First-principles data

| Formula | Space group | Case | Method | Result |
|---|---|---|---|---|
| InGa2AlAs4 | Pm | +1.5% uniaxial strain along [100] | PBE0@PBE | calculated lowest direct band-gap energy E_dir 1.486 eV |
| SrTaNO₂ | Pmc2₁ | +1% uniaxial strain parallel to [010] | WC | electron effective mass m* 0.65 m₀ |
| Al₂Ir | I4₁/amd | - | MACE-MPA-0 (machine-learned potential) | E_form -0.59 eV per atom |
| K₂UO₄ | I4/mmm | biaxially strained by +1% in the (100) plane | DFT-r2SCAN | frequency of the lowest Γ-point optical mode (negative values denote imaginary frequencies) 96.02 cm-1; average high-frequency dielectric constant 3.538; mean long-wavelength refractive index 1.881 |